{"compound": "TiAl3", "space_group": "I4/mmm", "system": "isolated [001] nanowire with a diameter of 0.61 nm, made, D022 structure, 16 atoms per repeat, as Al12Ti4", "method": "PBEsol on rescaled r2SCAN geometries", "remark": "this method missed its lab check on elements' work functions; partly reconstructed from the ideal cut", "workfunction ϕ [eV]": 4.25}
{"compound": "Hf(OH)⁺ + OH + 2e⁻ channel in electron ionization of gas-phase Hf(OH)2", "method": "ωB97M-V//ωB97X-D3(BJ)", "remark": "not checked against measurements; spin-contaminated", "thermochemical onset at 0 K [eV]": 12.03}
{"compound": "initially bare Ru(0001), after adsorbing 1.3 Cl per nm²", "system": "reaction 1/2 Cl2(g) → Cl(surface), 0.76 nm² cell", "method": "RPBE//r2SCAN+rVV10", "remark": "r2SCAN+rVV10 missed its lab check", "cumulative average reaction energy up to this coverage, starting from zero [eV]": -2.04}
{"compound": "amorphous Al2O3 with an areal fluorine density of 7.2 atoms/nm²", "system": "etch step *AlF + HCl(g) → *AlF-Cl + H (on 1 O) (HCl splitting its H-Cl bond), at a site with one Al that starts bonded to F at 1.78, O at 1.80, O at 1.88, O at 1.88 and O at 1.88 Å, 1.11 nm² cell", "method": "RPBE//r2SCAN+rVV10", "remark": "not checked against measurements; a lower path may exist; a surface atom is also pulled from its site; one patch of a glass that a learned potential made; one site of one small amorphous model; the surface is metastable, as it has a lower form", "activation energy from the adsorbed state [eV]": 0.48, "TS energy relative to isolated reactants [eV]": 0.21, "backward barrier [eV]": 1.17}
{"compound": "InP (F-43m) with Be on 3.12% of the In sites (6.1×10²⁰ cm⁻³)", "system": "periodic array of neutral dopants, at the undoped r2SCAN+rVV10 lattice, no spin-orbit coupling", "method": "HSE06 on r2SCAN geometries", "remark": "this method missed its lab check", "calculated bandgap shift of the undoped host with the same number of holes and a uniform compensating background [eV]": -0.007, "blue shift of the absorption edge of the undoped host at the same hole concentration in jellium [eV]": 0.332, "optical effective mass of the undoped host with the same number of holes in a jellium background [m₀]": 0.495, "unscreened plasma energy of the undoped host at the same hole concentration with a jellium background [eV]": 1.31}
{"compound": "Ni(cyclo[CCHCHCHCH]) adsorbed on Ni-terminated δ-Ni2Si(100) (axes b < a < c)", "method": "RPBE//rev-vdW-DF2", "remark": "the same calculation in rev-vdW-DF2 missed its lab check", "formation energy referenced to solid Ni and gas-phase CH4 and H2 [eV]": 6.63}
{"compound": "amorphous SiO2 with 4.1 OH per nm²", "system": "surface O atom (bonded to H and Si, and to Mo of the adsorbate; donating an H bond to O; level with the adsorbate-free surface's top heavy atom) beside intact adsorbed MoOCl4, coverage 0.69 per nm²", "method": "r2SCAN ΔSCF on r2SCAN+rVV10 geometries", "remark": "its lab check passed, but had no case like this; one small patch, and a learned potential made the glass; the surface is metastable, as it has a lower form", "O 1s XPS binding energy referred to the vacuum level of the surface before adsorption and calibrated to a single measured peak [eV]": 538.33, "O 1s chemical shift referenced to the substrate's own O 1s line [eV]": 0.13, "initial-state contribution to the O 1s core-level shift relative to the substrate peak [eV]": 0.11, "final-state relaxation term in BE(O 1s) − BE(substrate O 1s) [eV]": 0.02}
{"compound": "tetragonal Ni12P5", "system": "r²SCAN geometry", "method": "HSE06 hybrid DFT", "Fermi velocity averaged over the Fermi surface [×10⁵ m/s]": 4.25}
{"compound": "amorphous InGaZnO4 with a surface OH density of 6.9 nm⁻²", "system": "Zr atom (bonded to 4 Cl, and to 2 O of the surface) of intact adsorbed ZrCl4, adsorbed at a surface density of 0.86 × 10¹⁴ per cm²", "method": "HSE06 ΔSCF on r2SCAN+rVV10 geometries", "remark": "not checked against measurements; one small patch, and a learned potential made the glass; the surface is metastable, as it has a lower form; a bond of the surface opens; less sure for a transition metal in a compound", "Zr 3d5/2 core-level shift with respect to Zr bound to 4 Cl atoms in gaseous ZrCl4 [eV]": -2.80}
{"compound": "diamond cubic Si", "space_group": "Fd-3m", "system": "Se on Si's site, charge +1, 1 unpaired electron", "method": "r2SCAN + T-matrix", "remark": "not checked against measurements; leaves out scattering by the defect's spin or reorientation", "phonon-scattering resonance frequency f_res [THz]": 3.0}
{"compound": "bare W(110) versus amorphous SiO2 with 4.1 OH per nm²", "system": "initial uptake of TaCl5 with no inhibitor, precursor at 10 Pa", "method": "transition-state theory on rev-vdW-DF2//r2SCAN+rVV10 (no better than guessing on published processes)", "remark": "this method missed its lab check on sticking probabilities; first steps on ideal surfaces, not a film's selectivity; one patch of a glass that a learned potential made; the slab has a lower form; this approach missed its lab check on selectivity; uptake on W(110) may be too high", "log10[uptake rate on W(110) / uptake rate on SiO2] at 250 °C": 0.4, "log10[uptake rate on W(110) / uptake rate on SiO2] at 400 °C": 0.8, "log10[uptake rate on W(110) / uptake rate on SiO2] at 550 °C": 1.0}
{"compound": "an isolated pair of neutral Al and Sb atoms", "system": "lowest electronic state found, classical scattering by the repulsive part of the potential, by centre-of-mass energy", "method": "scalar-relativistic CCSD(T)", "remark": "not checked against measurements; the basis may hold a barely bound electron too tightly", "elastic momentum-transfer cross section Q_m at 3000 eV [Å²]": 0.566}
{"compound": "bare NiAl(110)", "system": "intact adsorbed OH, coverage 1.08 per nm²", "method": "r2SCAN on r2SCAN+rVV10 geometries", "work function (WF) of the surface with the adsorbed species [eV]": 4.26}
{"compound": "second transition state in the aqueous cleavage of the Si-O bond of Si(OH)-O at a corner of the cube Si8O12, whose other corners bear H (a cluster model of SiO2) by HF", "system": "3 further explicit waters, etchant at 1 mol/L, associative path; at this point: Si-O breaks and H transfer", "method": "ωB97M-V/SMD//B3LYP-D4", "Wiberg bond index (WBI) for the Si-O bond to the departing group": 0.32, "central Si atomic charge (IAO) [e]": 1.94, "IAO-derived partial atomic charge on the O being displaced [e]": -0.92}
{"compound": "gaseous GeH2Br2", "system": "name: dibromogermane", "method": "B2GP-PLYP-D3(BJ)//ωB97X-D3(BJ)", "vertical ionization energy [eV]": 10.54}
{"compound": "RuH2(PF3)* dissociation to RuH2* + PF3* over the Ru/Si-terminated CsCl-type RuSi(110) slab", "method": "harmonic transition-state theory on RPBE//rev-vdW-DF2", "remark": "no saddle was found on the path", "log₁₀ of the forward rate constant k_f (s⁻¹) at 200 °C": 4.9, "log₁₀ of the forward rate constant k_f (s⁻¹) at 300 °C": 6.5, "log₁₀ of the forward rate constant k_f (s⁻¹) at 400 °C": 7.6, "base-10 logarithm of the per-site reverse rate constant in s⁻¹ at 300 °C and unit coverages": 8.7}
{"compound": "RuAl (CsCl prototype) with Al replaced by Cl at the Σ5 [001](310) STGB", "system": "number of solute atoms per unit GB area = 1.18 nm⁻²", "method": "PBEsol + Landauer transport", "remark": "the same calculation in r2SCAN missed its lab check on pure metals' clean boundaries", "added area-specific resistance vs. the undoped boundary [fΩ m²]": 0.050, "RA [fΩ m²]": 2.28, "average reflection probability R [%]": 74.9, "conductance per area from the Landauer formula [×10¹⁵ S/m²]": 0.3283}
{"compound": "O solute atom at the [001] symmetric tilt Σ5 (310) grain boundary in face-centred cubic Cu", "system": "one segregated atom for every 0.81 nm² of boundary", "method": "RPBE", "remark": "the same calculation in r2SCAN missed its lab check", "segregation energy at the most stable site, relative to an interstitial site in bulk Cu (negative = favorable segregation) [eV]": -0.88}
{"compound": "SnO2 (tetragonal, P42/mnm) with 2.08% Ce occupancy of the Sn site (5.7×10²⁰ cm⁻³)", "system": "periodic dopants in charge state q = 0, undoped lattice parameters from r2SCAN, w/o SOC", "method": "TASK on r2SCAN geometries", "remark": "not checked against measurements", "cell volume times rms matrix element of the dopant potential between conduction states separated by 0.57 Å⁻¹ and lying 1.07 eV from the band edge [eV Å³]": 10}
{"compound": "a-In–Ga–Zn–O with cation ratio In:Ga:Zn = 2:3:1", "system": "O atom (bonded to 1 In and 2 Ga at 1.82 to 2.14 Å), defect-free quenched configuration #2", "method": "r2SCAN meta-GGA", "remark": "such values missed their lab check; a learned potential made the glass", "electric quadrupole coupling constant C_Q of the O-17 nucleus [MHz]": 3.29, "electric field gradient asymmetry parameter": 0.46}
{"compound": "bare Mo(110)", "system": "C atom (in CH3O; bonded to 3 H and O) of reacted Si(nPr)(OMe)3 (split into C5H13O2Si (on Mo) and CH3O (on Mo)), coverage 0.65 per nm²", "method": "PBEsol ΔSCF on r2SCAN+rVV10 geometries", "remark": "its lab check passed, but had no case like this; other products may be lower", "C 1s core-electron binding energy (CEBE) from E_F on a scale anchored to one measured line [eV]": 286.06}
{"compound": "gaseous Zr(NEtMe)2⁻", "system": "anion of: bis(ethylmethylamido)zirconium", "method": "ωB97M-V//ωB97X-D3(BJ)", "spin multiplicity of the ground state": 2}
{"compound": "rutile cell of 8 TiO2 formula units in which tin replaces 1 of the titanium atoms", "system": "(110)-oriented single-domain C2/m film, biaxial misfit strain u_m = -2%, parent rutile axes ordered a ≤ b, 0 K, fixed-strain boundary conditions", "method": "DFT (PBEsol)", "remark": "the same calculation in r2SCAN+rVV10 missed its lab check; undoped rutile TiO2 comes out much too soft", "large-signal out-of-plane permittivity over ±1 MV/cm": 85.3, "field-induced polarization perpendicular to the film at 1 MV/cm [μC/cm2]": 7.46, "out-of-plane W_st at 1 MV/cm [J/cm³]": 3.92}
{"compound": "missing O atom near the interface of amorphous Al2O3 with amorphous SiO2", "system": "2.6 Å from interface 1 in a-Al2O3, coordinated by 3 Al", "method": "HSE06 hybrid DFT", "remark": "one site in one model; a nearby site is lower; a lower state of another sort isn't counted; not converged with the cell's size; a lower structure may be missing; this method missed its lab check", "thermodynamic transition level ε(+2/+1) relative to the valence band maximum of amorphous Al2O3 [eV]": 2.83, "trap depth below the conduction band of amorphous Al2O3, +2/+1 transition [eV]": 2.61, "thermodynamic transition level ε(+2/+1) relative to the valence band maximum of amorphous SiO2 [eV]": 3.35, "trap depth below the conduction band of amorphous SiO2, +2/+1 transition [eV]": 4.12}